rev-vdW-DF2 run on hydroxylated (101) face of α-cristobalite SiO₂ with 4.9 OH nm⁻² present as single silanols, band of the Si-O stretch of OH bonded to Si (mixed with the motion of the slab's own bonds; one mode per cell) at the reacting site after the step O-MoCl3(OH)* + H2O → O-MoCl2(OH)2* + HCl (earlier: MoCl5 binds at O-H and loses Cl as HCl, then H2O replaces the grafted group's Cl with OH, releasing HCl), 1.6 nm² cell (remark: the product may have lower forms) finished: mean bond length ⟨r⟩ of the stretching bonds = 1.635 Å
r2SCAN+rVV10 run on NH₂/NH-terminated β-Si₃N₄(0001) (6.0 NH₂ nm⁻², 6.0 NH nm⁻²), band of the antisymmetric N-H stretch of NH2 bonded to Si (one mode per cell) at the reacting site after the step N-H* + HfI4 → N-HfI3* + HI, 1.5 nm² cell (remark: the product may have lower forms) finished: mean bond length ⟨r⟩ of the stretching bonds = 1.012 Å, interatomic force constant along the bond axis, from the Cartesian Hessian = 41.7 eV/Å²
DFT-PBEsol run on Si(110) covered with hydrogen except at the reacting site, band of the Si-O stretch of OH bonded to Si (mixed with the bend of OH bonded to Si; motion of the slab's own bonds; one mode per cell) at the reacting site after the step H2O(g) → OH* + H* (at two bonded surface atoms (bare Si and bare Si)), 1.3 nm² cell (remark: the product may have lower forms) finished: mean bond length ⟨r⟩ of the stretching bonds = 1.672 Å
rev-vdW-DF2 run on bare Ru(0001), band of the C-C stretch of CH3 bonded to C (one mode per cell) at the reacting site before the step Et* + H* → C2H6 (earlier: C2H6 dissociates at a bond to H), 1.0 nm² cell finished: mean bond length ⟨r⟩ of the stretching bonds = 1.540 Å